PBEsol ΔSCF on HSE06+D3(BJ) geometries gives an S atom (bonded to 3 Mo at 2.36 to 2.37 Å; 0.7 Å from the defect's centre; 1.7 Å into the monolayer MoS2 from the interface) at an S vacancy (charge -1; spin moment 1 μB; 1.5 Å into the monolayer MoS2 from the interface) in a stack of amorphous SiO2 on monolayer MoS2 (remark: atoms' shifts narrowly missed their lab check; one small model of the interface; the mean of any spin-split line; includes a wider rearrangement of the stack; atoms move off their sites) a S 2p binding energy shift with respect to the same atom without the defect of -0.37 eV.
PBEsol ΔSCF on r²SCAN geometries predicts that the S_C–Mg_Si complex in 4H-SiC (4H polytype, charge 0, on the Si site with 4 C at 1.88 to 1.89 Å and the C site with 4 Si at 1.89 Å, atom: S with 3 Si at 2.15 to 2.16 Å and 1 Mg at 2.34 Å, part of the defect) (remark: such values missed their lab check, which had only other elements) has a ΔEB(S 2p) relative to S_C (q = +2) of -1.26 eV.
PBEsol ΔSCF on r²SCAN geometries gives the Al_Zn defect in cubic ZnS (charge +1, atom: S with 1 Al at 2.27 Å and 3 Zn at 2.40 Å, 2.3 Å from the defect) (remark: such values missed their lab check, which had only other elements) a S 2p core-electron binding energy shift (ΔCEBE) relative to the pristine lattice of 0.71 eV.